* Ga₂PAs [#115], on the lattice of In2PAs: DFT-r2SCAN (remark: without LO-TO splitting) highest phonon wavenumber at q = 0 (without LO–TO splitting) 259 cm⁻¹
* SnGe₂SiO₈ [#81]: PBE0-1/3 calculated minimum vertical band gap 6.715 eV, median energy of optical excitations 13.54 eV
* Ni₃Bi [#139]: PET-OMat-S (machine-learned potential) average volume per atom 14.0 Å^3/atom
* ZrPt₂Si₂ [#139]: MS1 average volume per atom 15.8 Å^3/atom
* SrTe3 [P-421m]: DFT-HSE06 calculated minimum vertical band gap 1.583 eV, G_Hill 18.43 GPa, Young's modulus (Voigt–Reuss–Hill average) 45.93 GPa, single-crystal elastic constant C11 49.52 GPa, single-crystal elastic constant C12 30.05 GPa, single-crystal elastic constant C13 13.21 GPa
* TiRuFeGe [F-43m]: r²SCAN+rVV10 calculated electronic band gap 0.40 eV
* Sc₂In₂Al₃N₇ [#8], -2.4% uniaxial strain along [010]: GLLB-SC average electron effective mass 0.91 m_0
* CaZnO2 [Pmmn], -2.4% biaxial strain in the (001) plane: HSE06@PBE calculated electronic band gap 4.38 eV
* MgCdZn₂Se₂S₂ [#8]: TASK hole effective mass m_h* harmonically averaged over directions 0.695 m_0
* UFeAs₂ [#129]: DFT-PBEsol average volume per atom 16.6 Å^3/atom
* TaTiCo₃Cu [#160]: HISS+SOC average volume per atom 12.3 Å^3/atom
* TiSiP [#129]: WC calculated electronic band gap 0.00 eV
* Ga5Al2N7 [Imm2], Imm2 order with 29% unlike pairs: GFN1-xTB (tight binding) average volume per atom 12.8 Å^3/atom
* Co₂AuAl₄ [#44]: BLYP DOS within ~0.2 eV of E_F 0.497 states/eV per atom
* MgAuCl3 [R-3], on the lattice of MgAgCl3: DFT-PBEsol calculated minimum vertical band gap 2.303 eV
* Sn₄Ge₂Se₃Te₃ [#10], at 2 GPa: PET-OMat-S (machine-learned potential) average volume per atom 27.2 Å^3/atom
* Sc₂SSe₂ [#71]: TASK hole effective mass m_h* harmonically averaged over directions 0.376 m_0
* Hf₂Ge [#140], +1% uniaxial strain along [001]: r²SCAN+SOC (remark: doubtful) DOS within ~0.2 eV of E_F 0.363 states/eV per atom
* K₂SnI₆ [#14]: PET-OMat-S (machine-learned potential) compression modulus 6 GPa
* SrCuSF [#129]: MGGAC (remark: doubtful) hole effective mass m_h* harmonically averaged over directions 1.247 m_0
* SrHOBr [#12]: DFT-r2SCAN formation energy -2.26 eV/atom
* CO2-III [Cmce], at 2 GPa: DFT-r2SCAN calculated electronic band gap 7.32 eV
* ScBi₂Te₄ [#166]: rVV10 (remark: without LO-TO splitting) highest phonon wavenumber at q = 0 (without LO–TO splitting) 216 cm⁻¹
* cubic CaZrO3 [Pm-3m]: DD-RSH-CAM calculated minimum vertical band gap 6.880 eV
* Cu₂SiSe₃ [#9], +4.5% biaxial strain in the (100) plane: DFT-r2SCAN maximum first-shell bond length around selenium 2.536 Å, strain perpendicular to the (100) plane -2.656 %
* NaAgS [Cmme]: DFT-PBEsol average volume per atom 23.6 Å^3/atom
* Hf3Mn2Ag [P4/mmm]: PET-OMat-S (machine-learned potential) average volume per atom 17.2 Å^3/atom
* BaNiSe₃ [#194]: DFT-PBEsol ρ 6.270 g cm⁻³, ⟨d_NN⟩ 2.591 Å, lattice parameter along the a axis 6.563 Å, c lattice constant 6.147 Å, mean bond length between the Se site and its 2 nearest neighbours 2.418 Å
* Al₃B₃N₃SbP₂ [#157], +0.75% biaxial strain in the (0001) plane: evGW0@PBEsol calculated electronic band gap 1.38 eV
* MnFe₈Pd₂Ni [#25], -1.2% uniaxial strain along [001]: HISS calculated electronic band gap 0.00 eV
* NbI₅ [#2], at 6 GPa: PET-OMat-S+D3(BJ) (machine-learned potential) average volume per atom 30.0 Å^3/atom
* NiIr₂Cu₅ [#47]: DFT (LDA) (remark: doubtful: it includes the strain energy of another functional's geometry) formation energy 0.15 eV/atom